Calculations on Ta₄ScC₄(101) in I4/m (top layer Ta, then C and Ta) with r2SCAN yield a work function of 3.70 eV. With r2SCAN, we obtain for the (111) surface of La3In5 in Cmcm (ending in La over La and 2 In) a work function of 3.01 eV. Calculations on Sn₂Ir(100) in Fm3̄m (top layer a half layer of Sn, then Ir) with r2SCAN yield a work function of 4.30 eV. With r2SCAN, we obtain for BiMg₅Y₆(011) in Immm (top layer Y, then Bi) a work function of 3.01 eV. With r2SCAN+rVV10, we obtain for Ce₂Sb(101) in I4/mmm (top layer Ce, then Ce and Sb) a work function of 2.83 eV. Calculations on GaNiGe(111) in F4̄3m (top layer Ge, then Ni) with r2SCAN yield a work function of 4.89 eV. Calculations on the (110) surface of Po in Pm-3m (ending in half a plane of Po over Po) with r2SCAN+rVV10 yield a work function of 4.49 eV. Calculations on the (100) surface of Y2Fe2Si2C in C2/m (ending in Y over C) with r2SCAN yield a work function of 2.79 eV. Calculations on Pd₂Ca₂Si(010) in Fdd2 (top layer a half layer of Si, then Ca) with r2SCAN yield a work function of 3.13 eV. With r2SCAN, we obtain for PdYGe(031) in Imm2 (top layer Y₃PdGe, then Pd) a work function of 3.23 eV. With r2SCAN, we obtain for SnAg₃Ca₄(101̄1) in R3̄m (top layer Ag, then Ca, Ag, Ca and Sn) a work function of 2.92 eV. Calculations on SnCu₂SeS₂(001) in Cmc2₁ (top layer 2 Cu, then Sn) with r2SCAN yield a work function of 4.45 eV. With r2SCAN, we obtain for ErLiGe(112̄1) in P6̄2m (top layer a half layer of Li, then 2 Ge) a work function of 3.42 eV. Calculations on IrMgLi₂(110) in P4̄3m (top layer a half layer of Li, then Li₂Mg₂Ir₂) with r2SCAN yield a work function of 3.73 eV. Calculations on WNb₉O₂₅(001) in C2 (top layer O, then O) with r2SCAN+U yield a work function of 8.73 eV. With r2SCAN, we obtain for Pd₂CaGe₂(101) in I4/mmm (top layer Pd, then Ge) a work function of 4.80 eV.